Calculated properties

1. freestanding (010)-oriented Hf0.5Zr0.5O2 thin film 6 cation layers thick, cut from the ferroelectric orthorhombic Pca2_1 phase, c as the polar axis, Hf layers alternating with Zr layers, each surface carrying 1 adsorbed NH3 per 27 Å²: one-shot HSE06 on r²SCAN+rVV10 orbitals and geometries (remark: not checked against measurements; sensitive to the arrangement of H; the k-mesh can miss a band edge) ionisation energy (mean of both faces) 6.22 eV, electron affinity (mean of both faces) 0.66 eV, calculated band gap (counting any surface states) 5.6 eV
2. T-phase (P42/nmc) ZrO2 (110) film with 4 layers of metal ions and vacuum on both sides, 3.6 × 3.6 × 5.2 Å cell setting, bare surfaces, lateral lattice parameters relaxed under symmetry constraints, areas from the unrelaxed slab: r²SCAN+rVV10 (remark: the same calculation in HSE06 missed its lab check; keeps its phase only while its symmetry is held; the k-mesh can miss a band edge) ionisation energy (from the bulk band edge, mean of both faces) 8.26 eV
3. freestanding (100)-oriented HfO2 thin film 6 cation layers thick, cut from the ferroelectric orthorhombic Pca2_1 phase, top and bottom surfaces each with 1 adsorbed HF per 25 Å² cell, polar direction c: r²SCAN+rVV10 (remark: not checked against measurements; sensitive to the arrangement of H; the k-mesh can miss a band edge) ionisation energy (mean of both faces) 8.00 eV, electron affinity (mean of both faces) 3.05 eV, calculated band gap (counting any surface states) 4.9 eV